Computed values

crystal	space group	system	functional	remark	highest optical phonon frequency at Γ [1/cm]
Mg<sub>4</sub>As<sub>2</sub>Se	No. 187	-	GGA-PBEsol	without LO-TO splitting	427
LiAgO	F-43m	-	r2SCAN meta-GGA	without LO-TO splitting	253
PdTe2	P-3m1	-	PET-MAD-S 1.6 (machine-learned potential)	without LO-TO splitting	176
HfS<sub>2</sub>	-	two-dimensional (2D) nanosheet, +3% uniaxial strain in its plane, at right angles to a shortest lattice vector, other dimensions held	GGA-PBE	without LO-TO splitting	308